Computed values

formula	space group	case	functional	remark	formation energy E_f [eV]
Cs₂SnBrI₅	I4mm, No. 107	neutral vacant I site (Va_I) (site 2 of 2), 36-atom supercell, elemental reference states	PET-OMat-S (machine-learned potential)	-	0.46
InGaN2	P3m1	neutral Ga vacancy (site 2 of 2), 32-atom cell, from the pure elements	GGA-PBEsol	-	6.73
Rb₂MnTe₂	C2/c, No. 15	neutral vacant Mn site (Va_Mn), 30-atom supercell, elemental reference states	PET-OMat-S (machine-learned potential)	-	1.00
CoTiF6	Fm-3m	neutral F vacancy, 32-atom cell, from the pure elements	r²SCAN+rVV10	not the ground state; doubtful: it includes the strain energy of another functional's geometry	3.76
beta-nickel monoaluminide	-	neutral vacant Ni site (Va_Ni), 32-atom host supercell, Al-rich regime	GGA-PBEsol	-	-0.14
CaMgH₄	P2₁/m, No. 11	neutral Ca on the Mg site (Ca_Mg), 24-atom supercell, elemental reference states	PET-OMat-S (machine-learned potential)	-	-0.97
HfZrSi₂O₈	I4̄m2, No. 119	neutral Hf on the Si site (Hf_Si) (site 2 of 2), 36-atom supercell, elemental reference states	LDA	doubtful: it includes the strain energy of another functional's geometry	0.46
InGaAlN3	P3m1	neutral In-on-Ga antisite, under -1.5% of biaxial strain in the (0001) plane (on the ordered crystal's own axes), 24-atom cell, from the pure elements	GGA-PBE	-	1.54
Si2GeC	P-4m2	neutral C-on-Si antisite, 32-atom cell, from the pure elements	SevenNet-0 (machine-learned potential)	doubtful: it relaxed to a cell whose proportions differ from the given one's by over 8%	1.91
TaNb₂WC₂	P3m1, No. 156	neutral vacant C site (Va_C) (next to 3 Nb and 3 Ta), 24-atom supercell, elemental reference states	PET-OMAD-S (machine-learned potential)	-	2.62
TaTi₃N₄	P3̄m1, No. 164	neutral vacant Ta site (Va_Ta), 32-atom supercell, elemental reference states	optB88-vdW	doubtful: it includes the strain energy of another functional's geometry	2.32
GeSi₂N₄	Pm, No. 6	neutral vacant Ge site (Va_Ge) (site 2 of 2), 28-atom supercell, elemental reference states	GGA-PBE	-	8.70